compound & symmetry & case & functional & strain normal to the (0001) plane [%] \\
\hline
Zn7S4Se3 & R3m & +1.2% (0001) biaxial strain & DFT (PBEsol) & -0.738 \\